compound & symmetry & functional & remark & energy of formation [eV/atom] \\
\hline
MgCdHg3S5 & R3m & DFT (LDA) & doubtful: it includes the strain energy of another functional's geometry & -0.57 \\
ordered TiS1.5Te0.5 & P3m1, No. 156 & r2SCAN+rVV10 & - & -1.41 \\
Ca2NH & R-3m, No. 166 & PET-OMAD-S (machine-learned potential) & - & -0.89 \\
Ti4C2SiSn & P-6m2, No. 187 & r2SCAN-L & doubtful: it includes the strain energy of another functional's geometry & -0.79 \\
SnPt3S8 & C2/m, No. 12 & HSE06+D3(BJ) & - & -0.56 \\
Na4BaSb2 & R-3m, No. 166 & PET-MAD-S 1.6 (machine-learned potential) & - & -0.78 \\
MoCuNi2 & I-4m2, No. 119 & DFT-r2SCAN & - & 0.15 \\
MnIrCu2 & I4/mmm, No. 139 & SevenNet-0 (machine-learned potential) & - & 0.01 \\
In3AlNSb3 & Cm, No. 8 & DFT-HSE06 & - & -0.05 \\
TiNbSiC & P-6m2, No. 187 & MS2 & - & -0.68 \\
La2Sc2InN5 & R3m, No. 160 & vdW-DF2 & - & -1.18 \\
AlSe & Pnnm, No. 58 & r2SCAN+D4 & - & -0.75 \\